Calculations on Zr3TiSe8 (Imm2) with GFN1-xTB (tight binding) yield an E − E(Cmmm ordering) of -3.711 meV/atom.